{"formula": "Tl9Sb2AsS9", "sg": "P3m1", "xc": "revPBE", "electron band mass [m_0]": 0.58}
{"formula": "Al2GaAs3", "sg": "Imm2", "case": "under 1.5 GPa pressure", "xc": "LDA", "cell volume per atom [Å³/atom]": 22.0}
{"formula": "NbZrO4", "sg": "P4/mmm", "xc": "LDA", "DOS within ~0.2 eV of E_F [states/eV per atom]": 0.709}
{"formula": "InAs", "sg": "P63/mmc", "expt.": "InAs (zinc blende, F-43m): band gap = 0.36 eV", "xc": "HSE06", "theoretical energy gap [eV]": 0.00}